Computed values

crystal  space group  system  theory  remark  result
amorphous mixed oxide of indium, gallium and zinc in the atomic proportions 3:2:1  -  O atom (bonded to 2 In and 1 Ga; 1.96 Å from the defect) at an O vacancy (charge +2; the missing O was bonded to 1 In and 2 Ga; nearest metals In at 2.3 Å, Ga at 2.3 Å, Ga at 2.4 Å, In at 2.9 Å and In at 3.4 Å)  r2SCAN  such values missed their lab check; a learned potential made the glass; includes a lasting rearrangement of the glass; the sign means little, as η is near 1  oxygen-17 quadrupolar coupling C_Q 5.52 MHz; EFG asymmetry parameter η 0.90
alpha-alumina  #167  Al self-interstitial, charge state +1, C3 symmetry  RPBE at r2SCAN's lattice  -  ⟨d(Al–O)⟩ over 3 O neighbors of the defect Al 1.952 angstrom